Cu_i in amorphous LaAlO₃, defect charge 0, energetically preferred site of each cell, arithmetic mean over cells | r²SCAN (remark: not checked against measurements; a learned potential made the glass; charge or spin leaves the guest in some cells) | E_sol vs. bulk Cu: 2.56 eV | E_sol (ref. free Cu atom): -1.34 eV
amorphous-phase Ta₂O₅, one N2 molecule, energetically preferred site in one glass model, centered 2.46 Å from the nearest atom of the unperturbed network, closest approach N–O at 2.53 Å | r2SCAN+rVV10 (remark: not checked against measurements; a learned potential made the glass) | ΔE_sol (free gas → dissolved state, negative if exothermic): 0.23 eV | E_sol(with ZPE) − E_sol(without ZPE): 0.05 eV
niobium trialuminide [I4/mmm, no. 139], bound F–vacancy pair, with the vacancy on the Nb site,, F neighboring 2 Al, incl. Nb vacancy formation, μ_F from HF with H₂ as product, μ_Nb from pure Nb | RPBE on rescaled r2SCAN geometries (remark: not checked against measurements) | energy of solution ΔE_sol (ZPE not included): 2.48 eV | ZPE-corrected solution energy (ZPE from r2SCAN): 2.41 eV
scandium trialuminide [Pm3̄m, no. 221], Ga_Sc defect | r²SCAN (remark: not checked against measurements) | E_sol(Ga), μ_Ga = E_bulk(Ga), μ_Sc = E_bulk(Sc): 2.97 eV
normal-density SiO₂ continuous random network generated by bond switching, one CO2 molecule, energetically preferred site in one glass model, centered 2.68 Å from the nearest atom of the unperturbed network, closest approach C–O at 2.73 Å | r2SCAN on r2SCAN+rVV10 geometries (remark: not checked against measurements; the glass is a bond-switching model) | ΔE_sol (free gas → dissolved state, negative if exothermic): -0.22 eV
Cu_i in amorphous Ta₂O₅, defect charge +1, EF at mid-gap, mean over cells (lowest-energy site in each) | PBEsol on r2SCAN geometries (remark: not checked against measurements; a learned potential made the glass) | E_sol vs. bulk Cu: 0.29 eV | E_sol (ref. free Cu atom): -3.78 eV
Sn_i in amorphous W₂N, geometry-optimized from the largest cavities, site average | r²SCAN (remark: not checked against measurements; a learned potential made the glass; the glass settled further at some sites) | E_sol vs. bulk Sn: 0.92 eV
hydrogen-containing amorphous carbon (36 at.% H, cell formula C₉₆H₅₄), one N2 molecule, energetically preferred site in one glass model, centered 2.67 Å from the nearest atom of the unperturbed network, closest approach N–H at 2.53 Å | rev-vdW-DF2 on r2SCAN+rVV10 geometries (remark: not checked against measurements; the glass is a bond-switching model; for the intact gas, which may also react with the glass) | ΔE_sol (free gas → dissolved state, negative if exothermic): -0.29 eV